Calculated properties

With r²SCAN+rVV10, we obtain for the reaction H(g) → H(surface) on H adsorbed on clean TiN(100), coverage 16.8 nm⁻² (surface area of 0.71 nm² per cell) (remark: not checked against measurements; a rebuilt layer, which a real surface needn't reach) an average ΔE of reaction over the coverage range from zero to the present coverage of -2.33 eV.
Calculations on interstitial H in amorphous In-Ga-Zn oxide (In:Ga:Zn = 5:1:3) (charge -1, with H bonded to In at 1.81 Å, In at 2.29 Å, In at 2.42 Å, and 2.44 Å from the nearest O) with r2SCAN (remark: a learned potential made the glass; this method's wavenumbers just missed their lab check) yield a top harmonic frequency among the H vibrations of 1562 cm^-1 and a net charge on H by Bader partitioning of -0.47 e.
With LAK + Boltzmann transport with a constant mean free path, we obtain for LuNiGe₃ (Cmmm, No. 65) (DFT-r2SCAN optimised structure, c0 < a0 < b0) (remark: the same calculation in r2SCAN missed its lab check; so anisotropic that a polycrystal's value can lie far from the mean) an apparent carrier concentration from the magnitude of the mean Hall coefficient at 295 K of 7.36 ×10²² cm⁻³ and a Hall mobility per nm of mean free path at 295 K of 0.406 cm2/V·s.
With PBE0-D3(BJ) on r²SCAN+rVV10 geometries, we obtain for one Kr atom in hybrid organosilica glass (SiCOH) with CH₂ substituted for one in four bridging oxygens (simulation cell Si₃₂C₁₆O₄₈H₃₂) (bottleneck in one cell, ring of 8 Si + 3 C + 5 O, center 1.83 Å from the closest atom of the pristine glass, closest contact d(Kr–H) = 2.37 Å) (remark: not checked against measurements; the glass is a bond-switching model) an activation energy for permeation, from the gas phase to the top of the easiest path through the glass of 0.89 eV and a diffusion energy barrier ΔE_diff (top of the easiest pathway through the glass, with the lowest-energy site as zero) of 1.18 eV.